Simulation summary

Q: What does DFT (PBEsol) give for orthorhombic O6Si2Ti in No. 21 (at 3 GPa)?
A: The a is 5.110 Å, the cell length b is 9.318 Å, the c-axis lattice parameter is 5.793 Å, the density ρ is 2.408 g/cm^3, the average nearest-neighbor distance ⟨dNN⟩ is 1.634 Å and the Ti-site bond length averaged over the 4 nearest neighbours is 1.790 Å.

Q: What does DFT (PBEsol) give for TiWSi4 in F222 (-1.6% biaxial strain in the (001) plane)?
A: The a is 4.579 Å, the cell length b is 8.062 Å, the c-axis lattice parameter is 8.633 Å, the density ρ is 7.170 g/cm^3, the average nearest-neighbor distance ⟨dNN⟩ is 2.510 Å and the shortest Ti nearest-neighbour distance is 2.546 Å.

Q: What does DFT (PBEsol) give for trigonal Al7InN8 in No. 156?
A: The a is 3.159 Å, the c-axis lattice parameter is 20.45 Å, the density ρ is 3.907 g/cm^3 and the average nearest-neighbor distance ⟨dNN⟩ is 1.905 Å.

Task: estimate the DFT (PBEsol) result for rhombohedral Bi2FeO6Sc in No. 146 (-1.2% biaxial strain in the (0001) plane).
Answer: a 5.576 Å, c-axis lattice parameter 14.23 Å, density ρ 7.994 g/cm^3, average nearest-neighbor distance ⟨dNN⟩ 2.053 Å, shortest Sc nearest-neighbour distance 2.028 Å and maximum first-shell bond length around scandium 2.172 Å